Simulation summary

* HfTaMoSe6 [P-1]: r2SCAN+rVV10 heat of formation -1.01 eV atom⁻¹